Crystal & Space group & Method & Result \\
\hline
LiFeAs & P4/nmm & r2SCAN meta-GGA & crystallographic density D$_{x}$ 4.84 g cm⁻³; atomisation energy per atom 3.53 eV atom⁻¹; density of states at the Fermi level 0.08 per eV per atom \\
Sr$_{2}$LaCoO$_{5}$ & Fmmm, #69 & r2SCAN+U & net magnetic moment μ 0.00 μB/atom \\